Calculated properties

[PBEsol] BaSc2HfO6 (P4/mmm, No. 123): mean electron mass = 0.57 m_e
[LDA] SnSeTe (P3m1, No. 156), -0.75% [1-100] uniaxial strain: volume = 26.5 Å³/atom